First-principles data

[DD-PBE0 on HSE06 geometries] monoclinic ZrO₂, As-for-O substitution, charge 0, spin 1/2, on the O site with 3 Zr at a mean 2.09 Å, about C1 symmetry, nucleus: Zr with 6 O at 2.03 to 2.27 Å and 1 As at 2.83 Å, 2.83 Å from the atom with the most spin (remark: this charge is never the stable one; the isotropic part is numerically unsure by about 3 MHz; the isotropic part lacks core polarization): ⁹¹Zr isotropic hyperfine coupling constant = -14.9 MHz